HSE06 + SOC gives holes in L12 Pt3Pb (space group Pm-3m) a S (600 K, doping 1e+18 cm⁻³) of 26 μV K⁻¹, a S (600 K, doping 1e+19 cm⁻³) of 27 μV K⁻¹, a S (600 K, doping 1e+20 cm⁻³) of 34 μV K⁻¹ and a S (600 K, doping 1e+21 cm⁻³) of 73 μV K⁻¹.
r²SCAN + SOC gives electrons as charge carriers in beta-MoO3 a S (600 K, doping 1e+18 cm⁻³) of -695 μV K⁻¹, a S (600 K, doping 1e+19 cm⁻³) of -497 μV K⁻¹, a S (600 K, doping 1e+20 cm⁻³) of -300 μV K⁻¹ and a S (600 K, doping 1e+21 cm⁻³) of -112 μV K⁻¹.